First-principles data

* (001)-oriented Ag4Cu3 surface (C2/m, #12), 7.5 Å film: r²SCAN WF 4.04 eV
* GdAl3C3 (P6_3/mmc, #194): GAM density of states N(E) averaged over approximately EF ± 0.4 eV 0.073 states/eV per atom, degree of spin polarisation around EF 50.29 %, largest single-site spin moment (m_max) 6.770 μB
* HfSnS2Te2 (P3m1, #156): N12 density of states N(E) averaged over approximately EF ± 0.4 eV 0.256 states/eV per atom
* Y3GaO (Cmcm, #63), Si_Ga, 1 in 6: GGA-PBEsol density of states N(E) averaged over approximately EF ± 0.4 eV 0.740 states/eV per atom
* TiV3Ru8Ni4 (I4/mmm): PET-OMat-S (machine-learned potential) average volume per atom 13.0 Å³ per atom
* tetragonal AgInSe2, Re_Ag, 1 in 10: B1WC (remark: doubtful: the k-mesh, or the interpolation on it, may be too coarse) total magnetic moment per cell 0.000 μB, largest single-site spin moment (m_max) 0.000 μB
* TaMo3CN3 (P3m1, #156), Cl_C, 1 in 4: PET-OMAD-S (machine-learned potential) substitutional energy 3.00 eV
* AuNiBi (F-43m, #216), Al_Ni, 1 in 8: SevenNet-l3i5 (machine-learned potential) substitutional energy -0.47 eV
* SnGe2Si3N8 (Cc, #9): r²SCAN average electron effective mass 0.36 mₑ
* TlCdF2Br (P4mm, #99), ultrathin sheet, 3 layers: DFT-LDA (remark: doubtful) WF 2.75 eV
* SnPt3S4Se4 (P3m1, #156), S_Pt^{0} (site 2 of 3), 48-atom cell, from the pure elements: r²SCAN+rVV10 defect formation energy 2.15 eV
* Sr4IrO6 (R-3c, #167), Cl_O, 8.33% Cl: BLYP total magnetic moment per cell 1 μB, largest single-site spin moment (m_max) 0.490 μB
* Ca3InGa, (001) film, about 8 Å thick ({110} on the underlying tetragonal axes), with Ba for the outermost Ca: HSE WF 2.39 eV
* Mg6YAg4 (P-6m2, #187), Li_Mg (4-fold site), 1 in 18: GAM (remark: doubtful: it includes the strain energy of another functional's geometry) substitutional energy 0.08 eV
* beta-ZnP2 (P21/c), Ni substituting for P (site 3 of 4), 1 in 16: DFT-LDA (remark: doubtful: it includes the strain energy of another functional's geometry) substitutional energy 2.24 eV
* LaAs2 (P21/c), (001) surface, 5.1 Å film: HSE EA 3.07 eV
* (101)-oriented UBi2 surface (P4/nmm, #129), 7.9 Å film: PET-OMat-S (machine-learned potential) (remark: not the ground state) surface energy 0.66 J m-2
* (100)-oriented Fe6Ga2Al surface (C2/m, #12), 7.9 Å film: GGA-PBEsol (remark: doubtful: the cells may differ in a second way, such as a distortion that only some of them made, so their differences needn't come from the stated change) surface energy 2.04 J m-2
* TiCo2Al2 (R3m, #160): PBEsol+DMFT largest local d moment surviving at long times in the paramagnet 0.381 μB, largest instantaneous d-electron local moment 1.651 μB
* (11-20)-oriented YCuSi surface (P-6m2, #187), 8.1 Å film: r²SCAN+SOC WF 3.85 eV
* LaScIn (P4/nmm, #129), Sn_In, 1 in 8: HSE density of states N(E) averaged over approximately EF ± 0.4 eV 1.013 states/eV per atom
* ZrGe (Pnma, #62), Ta_Zr, 1 in 16: r²SCAN+SOC (remark: doubtful: it includes the strain energy of another functional's geometry) substitutional energy 1.72 eV
* InAu2Bi (Pmmn, #59), V_In^{0}, 32-atom cell, from the pure elements: GGA-PBEsol defect formation energy 1.70 eV
* Rb2PdI6 (Fm-3m), Cs substituting for Rb, 1 in 8: TM (remark: doubtful: it includes the strain energy of another functional's geometry) substitutional energy -0.25 eV